First-principles data

| formula | space group | functional | formation energy [eV per atom] |
|---|---|---|---|
| tetragonal PdMn4Sc5 | P4/mmm | r2SCAN | -0.25 |